Crystal; Space group; System; Theory; Remark; Result
Pbcn HfO2 (010) slab in vacuum (5 cation layers); -; indexed on a 4.9 × 5.7 × 5.2 Å cell, bare; r²SCAN+rVV10; not checked against measurements; "surface stress along the 4.90 Å cell edge (tensile positive) 1.08 N/m; surface stress τ transverse to the 4.90 Å unit-cell edge (τ > 0 tensile) 3.41 N/m; absolute shear surface stress along the 4.90 Å lattice vector 0.03 N/m"
alpha-cristobalite SiO2 (101) surface, single silanol coverage 4.9 /nm²; -; "reaction O-SiMe3* + BCl3 → O-BCl2* + SiMe3Cl (inhibitor's displacement; following O-H* + SiMe3(NMe2) → O-SiMe3* + HNMe2; the grafted Si is bonded to one O of the surface), 1.63 nm² cell"; HSE06-D3(BJ)//r²SCAN+rVV10; not checked against measurements; "adsorption energy before reaction (negative if bound) -0.70 eV; E_rxn (separated products vs. separated reactants) -0.29 eV; pre-desorption reaction energy, from separated reactants to adsorbed products -0.92 eV; desorption energy of the gas-phase product 0.62 eV"
Ru; P63/mmc; free-standing 3.05 nm thick (10-10) film, 26 atomic layers, both faces Ru-terminated and cut 0.78 Å above the next layer, 300 K, current along [1-210]; RPBE on rescaled r²SCAN geometries; "not checked against measurements; functionals differ widely on its moments"; "ballistic-limit G/W (chemical potential shift Δμ = -0.2 eV) 51.0 G₀/nm; ballistic-limit G/W (chemical potential shift Δμ = -0.1 eV) 50.6 G₀/nm; ballistic-limit G/W (chemical potential shift Δμ = +0.1 eV) 48.9 G₀/nm; ballistic-limit G/W (chemical potential shift Δμ = +0.2 eV) 51.8 G₀/nm"
amorphous-phase Ga2O3; -; "O atom (of a hydroxyl; neighbours Ga at 1.83 Å (which has 4 O), Ga at 1.93 Å (5 O); H at 1.019 Å; 1.02 Å from the defect) at interstitial H (charge -1; as a hydroxyl; nearest metals Ga at 2.2 Å, Ga at 2.7 Å, Ga at 3.0 Å, Ga at 3.2 Å and Ga at 3.3 Å)"; LAK on r²SCAN geometries; "such values missed their lab check; a learned potential made the glass; metals trap two of the electrons, and in HSE06 such forms are almost never as stable as charge +1; includes a lasting rearrangement of the glass"; "nuclear quadrupole coupling constant C_Q of ¹⁷O 6.41 MHz; electric-field-gradient (EFG) asymmetry η 0.47"
Si(111), with one H on each top Si atom; -; etch step (*Si)3Si• + COF2(g) → (*Si)3SiF + COF(g) (the dangling bond taking F from COF2), 1.15 nm² cell; rev-vdW-DF2//r²SCAN+rVV10; not checked against measurements; "reactant adsorption energy (negative if bound) -0.19 eV; energy of reaction for infinitely separated reactants and products -0.48 eV; energy change on forming the adsorbed products from the separated reactants -0.65 eV; desorption energy E_des of the volatile product 0.17 eV"
hydrogen interstitial in a-InGaZnO4; -; 168-atom sample no. 3; hybrid DFT (HSE06); "a learned potential made the glass; the activation energy is too high, to judge by measurements"; percolation threshold energy for long-range hopping above the most stable site, charge state +1 1.68 eV
AlH(CH3)2(ads) → AlH(CH3)(ads) + CH3(ads) on Al3Ta(110) with Al termination; -; -; rev-vdW-DF2; this method puts whole depositions too far uphill; reaction energy relative to isolated adsorbed species, without coadsorbate interactions 0.29 eV
the gas-phase dissociative electron attachment e⁻ + Cu(thd) → Cu⁻ + thd; -; thd: 2,2,6,6-tetramethyl-3,5-heptanedionato; B2GP-PLYP-D3(BJ)//ωB97X-D3(BJ); not checked against measurements; thermodynamic threshold energy at 0 K 2.52 eV
aqueous [Cu(NO3)(H2O)3]; -; "tetrahedral, singlet, ligand bound by 1 O; ligand, in any protonation state: nitrate"; B3LYP-D4/C-PCM with no outer waters; -; "length of the copper–oxygen bond to the ligand 2.151 Å; shortest bond distance between copper and an aqua ligand 2.111 Å; d_max(Cu–OH2) 2.151 Å"
rutile TiO2 with 1 Ti replaced by La and 1 by Ta in a supercell of 8 formula units; -; lowest arrangement found, stress-free, space group P1, the ideal rutile cell's axes a ≤ b; DFT-LDA; "not checked against measurements; the rutile cell is partly reconstructed"; "unit-cell edge length a 4.825 Å; lattice parameter b 4.842 Å; cell parameter along the c axis 3.033 Å; volume per formula unit 35.18 Å^3; greatest deviation of any interaxial angle from 90° 6.7 degrees"
the gas-phase dissociative ionization e⁻ + Lu(OH)2 → Lu(OH) + OH⁺ + 2 e⁻; -; -; B2GP-PLYP-D3(BJ)//ωB97X-D3(BJ); not checked against measurements; thermodynamic threshold energy at 0 K 17.41 eV
tantalum nitride (TaN); P-6m2; random substitution of tantalum by silicon, 11.8 per 100 lattice sites, or 24% of the Ta sites, atoms at rest, averaged over directions; r²SCAN + Kubo-Greenwood on PBEsol geometries; "not checked against measurements; over 15% unsure, as the sampled cells differ; unreliable and perhaps mostly an artifact, as the method gives even the perfect crystal a sizable resistivity; the host has few or slow carriers, so it may be off severalfold; many defects may have changed form on relaxing"; "electrical resistivity in the T → 0 limit 606 micro-ohm cm; ρ_res/c (c = defect concentration) 52 μΩ cm per % of sites"
H(ads) on amorphous Al2O3, OH coverage 7.2 groups/nm²; -; coverage 0.90 per nm²; r²SCAN+rVV10; "not checked against measurements; a self-trapped state could be lower; one small patch, and a learned potential made the glass; the surface is metastable, as it has a lower form; a bond of the surface opens"; "E_slab+ads − E_slab − E_ads,free -0.25 eV; adsorption energy relative to ½ H2 2.09 eV"
B-niobium pentoxide; C2/c; Si on the O site, on the 8f site with 2 Nb neighbours at a mean 1.94 Å, in the growth that favours it most, with chemical potentials relative to the elements of -2.67 eV for Si and -3.19 eV for O; r²SCAN with HSE06 band edges; "a lower state may be missing; an unsure finite-size correction; not checked against measurements"; "charge-state +6 formation energy (E_F at the VB maximum) -16.73 eV; defect formation energy with E_F halfway between the VBM and CBM -4.55 eV"
interstitial Mg in amorphous Ta50N32O18; -; relaxed from the largest voids, mean over sites; DFT (r2SCAN); a learned potential made the glass; "atoms-in-molecules (AIM) charge on Mg at the saddle of the easiest diffusion jump 1.73 e; V_Bader(Mg) at the lowest-barrier saddle point 5.8 Å^3; magnetic moment on Mg at the transition state for the lowest-energy-barrier hop 0.0 μ_B; nearest-neighbor distance of Mg at the saddle point of the lowest-barrier hop 1.94 Å"
gas-phase dissociation MoCl(NMe2) → Mo(NMe2) + Cl; -; -; r²SCAN-D4//ωB97X-D3(BJ); not checked against measurements; bond cleavage energy at 0 K 4.61 eV
amorphous phase of In-Ga-Zn-O with 2:1:3 cation stoichiometry; -; "In atom (bonded to 5 O; to 6 O without the defect; 2.45 Å from the defect) at an O vacancy (charge +2; the missing O was bonded to 2 In, 1 Ga and 1 Zn; nearest metals In at 2.4 Å, In at 2.5 Å, Zn at 2.6 Å, Ga at 2.8 Å and Zn at 2.9 Å)"; DFT (r2SCAN); "such values missed their lab check, which had only other elements; a learned potential made the glass"; "nuclear quadrupole interaction constant C_Q(¹¹⁵In) -186 MHz; electric-field-gradient (EFG) asymmetry η 0.46"
a single Cu adatom on Pd(111); -; -; r²SCAN+rVV10; "this method missed its lab check on barriers; the slab's magnetism may be an artefact"; adatom migration barrier for hopping in the most favorable direction 0.127 eV
amorphous phase of In-Ga-Zn-O with 2:1:1 cation stoichiometry; -; "Zn atom (bonded to 4 O; 3.56 Å from the defect) at an O vacancy (charge +2; the missing O was bonded to 2 In and 2 Ga; nearest metals In at 2.2 Å, In at 2.5 Å, Ga at 2.5 Å, Ga at 2.6 Å and In at 3.0 Å)"; HSE06 on r²SCAN geometries; "such values missed their lab check; a learned potential made the glass; includes a lasting rearrangement of the glass"; ⁶⁷Zn NQCC (C_Q) 14.4 MHz
clean Ir(111); -; "C atom (bonded to H and 2 C, and to Ir of the surface; C-C 1.49 to 1.52 Å, C-surface Ir 2.19 Å) of intact adsorbed RuCp2, coverage 0.98 per nm²"; r²SCAN ΔSCF on r²SCAN+rVV10 geometries; "its lab check passed, but had no case like this; partly dissociated, with a bond stretched by over 18%; at best metastable, as a reacted form is lower"; E_B(C 1s) (E_F = 0, calibrated to one experimental line) 284.01 eV
adsorbed SiF2I2 on Si-terminated tetragonal WSi2(112); -; -; detailed balance with unit sticking on r²SCAN+rVV10//rev-vdW-DF2; the same calculation in rev-vdW-DF2 missed its lab check on binding energies; "log10 of the thermal desorption rate constant k_des in s⁻¹ at 200 °C 11.7; log10 of the thermal desorption rate constant k_des in s⁻¹ at 300 °C 12.5; log10 of the thermal desorption rate constant k_des in s⁻¹ at 400 °C 13.1"
wurtzite-structure Al0.67Sc0.33N with 12.5% of its cation sites occupied by Gd; -; stress-free, one quasi-random Al26Sc16Gd6N48 cell, single domain; DFT-LDA; not checked against measurements; "elastic constant C11 260 GPa; elastic constant C12 154 GPa; elastic constant C13 135 GPa; elastic constant C33 177 GPa; elastic constant C44 93 GPa"
beta-silicon nitride; P63/m; Al-H pair (Al_Si–H_i), charge 0, C1 symmetry, local vibrational mode: the 5th highest of 5, mostly of atoms other than the defect's H, in a phonon gap; DFT (r2SCAN); may lie within the host's longitudinal optical band; "modal KE fraction (N neighbour, 1.06 Å from defect H) 0.58; squared amplitude of the normalized mass-weighted eigenvector on a nearby Si atom (larger value of 2 such atoms) 0.10; fractional contribution of a nearby silicon atom to the kinetic energy of the mode (lesser of 2 such contributions) 0.09; kinetic energy fraction of the mode localized on an Al atom near the defect 0.03"
clean Cu(111); -; "reaction [CH2O3S]H* + RuO4 → [CH2O3S]ORuO2(OH)* at a full inhibitor layer of methanesulfonic acid (bound by MeSO3H → CH3SO3* + ½ H2; 5.4 per nm²), 1.48 nm² cell, gas at 10 Pa"; transition-state theory on r²SCAN+rVV10; "not checked against measurements; an unconfirmed saddle; the adsorbed precursor is ionized, so this holds only at about one per cell; the reference layer relaxed to a lower form; with estimated vibrations"; "base-10 logarithm of the per-site net rate in s⁻¹ at 150 °C, assuming no competing reactions -9.0; base-10 logarithm of the per-site net rate in s⁻¹ at 250 °C, assuming no competing reactions -7.3; base-10 logarithm of the per-site net rate in s⁻¹ at 350 °C, assuming no competing reactions -6.0"